{"formula": "F7OTeV", "sg": "#8", "xc": "r2SCAN+rVV10", "magnetic moment [Bohr magnetons per atom]": 0.00}
{"formula": "Au2LiNa2Sn2", "sg": "#115", "xc": "r2SCAN", "magnetic moment [Bohr magnetons per atom]": 0.00}
{"formula": "kagome Bi5CsTi3", "xc": "r2SCAN+rVV10", "magnetic moment [Bohr magnetons per atom]": 0.00}
{"formula": "FeNi2Pt", "sg": "P42/mmc", "xc": "r2SCAN", "magnetic moment [Bohr magnetons per atom]": 1.28}
{"formula": "ZnSb2", "sg": "P21/c", "xc": "r2SCAN", "magnetic moment [Bohr magnetons per atom]": 0.00}
{"formula": "ZnAl4ON4", "sg": "R3m", "xc": "r2SCAN", "magnetic moment [Bohr magnetons per atom]": 0.00}
{"formula": "N10Sc7TaTi2", "sg": "#10", "xc": "r2SCAN", "magnetic moment [Bohr magnetons per atom]": 0.00}
{"formula": "CaNaO8ReW", "sg": "#82", "xc": "r2SCAN", "magnetic moment [Bohr magnetons per atom]": 0.00}
{"formula": "GeNi2Zn", "sg": "#225", "xc": "r2SCAN", "magnetic moment [Bohr magnetons per atom]": 0.00}
{"formula": "C8Nb", "sg": "#191", "xc": "r2SCAN", "magnetic moment [Bohr magnetons per atom]": 0.21}
{"formula": "ordered ZnSe0.25S0.75", "sg": "#186", "xc": "r2SCAN", "magnetic moment [Bohr magnetons per atom]": 0.00}
{"formula": "N4W2Zr", "sg": "#164", "xc": "r2SCAN", "magnetic moment [Bohr magnetons per atom]": 0.00}
{"formula": "Cu2MgTe2", "sg": "#166", "xc": "HSE06+D3", "magnetic moment [Bohr magnetons per atom]": 0.00}
{"formula": "CsNbO13Ti3Zr2", "sg": "#2", "xc": "r2SCANh", "magnetic moment [Bohr magnetons per atom]": 0.00}
{"formula": "CaHg2O2", "sg": "#166", "xc": "r2SCAN", "magnetic moment [Bohr magnetons per atom]": 0.00}
{"formula": "Cu6MnPd", "sg": "#225", "xc": "r2SCAN", "magnetic moment [Bohr magnetons per atom]": 0.55}